Simulation summary

- Ga2AlAsSb2 (I-4m2, tetragonal), -2% uniaxial strain along [110]: HSE calculated energy band gap 0.00 eV
- Nb2Ge (P-62m, hexagonal): HSE calculated energy band gap 0.00 eV; vs lab value: Nb2Ge (phase not stated): band gap 0 eV (a metal, no gap)
- Cu3VS3Te (R3m, rhombohedral): TPSSh calculated energy band gap 1.48 eV
- TiZr (P21/m), on the lattice of TiTa: MS1 calculated energy band gap 0.00 eV
- PoAl2S4 (I4/m, tetragonal): TM calculated energy band gap 1.73 eV
- AsSeCl (C2/m, monoclinic): DD-PBE0 calculated energy band gap 1.53 eV
- AgCuAl2O4 (P-6m2, hexagonal), +1% biaxial strain in the (0001) plane: PBEsol+U+D3 calculated energy band gap 1.38 eV
- Li2HgSiSe2Te2 (Fmm2, orthorhombic), +3.6% shear strain between [010] and [100]: DSH+SOC calculated energy band gap 1.61 eV
- In2GaP3 (I-4m2, tetragonal), -2.25% biaxial strain in the (001) plane, other dimensions held: DD-r²SCANH calculated energy band gap 1.91 eV
- Ba5SrO2S4 (C2/m, monoclinic): HSE calculated energy band gap 3.11 eV
- GaB3As3Sb (Cm): HSE calculated energy band gap 0.00 eV
- VTa2Nb2 (P-1, triclinic): HSE calculated energy band gap 0.00 eV